DFT results

DFT (PBEsol) run on YCr2Si2 (I4/mmm), -2% biaxial strain in the (001) plane finished: magnetization M = 0.0 μB/atom
HSE06 hybrid DFT run on Mg2In3MnS8 (R-3m), at 1.5 GPa finished: magnetization M = 0.3 μB/atom
DFT (PBEsol) run on Pt2FePd (Imm2) finished: magnetization M = 1.0 μB/atom
DFT (PBEsol) run on bismuth ferrite (R3c) (remark: not the ground state) finished: magnetization M = 0.6 μB/atom [observed: BiFeO3 (perovskite): saturation moment per atom 0.01 μB (in a saturating field, 5 K, weak ferromagnetism of canted antiferromagnet, epitaxial film, SQUID magnetometry)]
DFT-LDA run on Mg4Rh2CoAu (R-3m) finished: magnetization M = 0.1 μB/atom
PBEsol+SOC run on HfZrIr2Co2In2 (P-4m2) finished: magnetization M = 0.3 μB/atom
r2SCAN+SOC run on TiCoNi2 (P4/mmm) finished: magnetization M = 0.2 μB/atom
DFT (PBEsol) run on YTiH6 (Fm-3m) finished: magnetization M = 0.1 μB/atom
HSE06 hybrid DFT run on Fe2Sb3 (R-3c), +1.5% biaxial strain in the (0001) plane, other dimensions held finished: magnetization M = 1.1 μB/atom
r2SCAN meta-GGA run on Co3Pt (I4/mmm), -4.5% uniaxial strain along [001], other dimensions held finished: magnetization M = 1.5 μB/atom
DFT (PBEsol) run on CoRu5Sn6 (C2/m), +2.4% biaxial strain in the (001) plane, other dimensions held finished: magnetization M = 0.3 μB/atom
r2SCAN+rVV10 run on TaCo4Al3 (I4/mmm) finished: magnetization M = 0.3 μB/atom
MS1 run on Mg2MoInO6 (R3) finished: magnetization M = 0.1 μB/atom
TPSS run on KLuFeCl6 (P312) finished: magnetization M = 0.4 μB/atom
DFT (PBEsol) run on FePd7 (Fm-3m), +2.25% biaxial strain in the (110) plane finished: magnetization M = 0.7 μB/atom
BEEF-vdW run on PdF2-type nickel fluoride finished: magnetization M = 0.7 μB/atom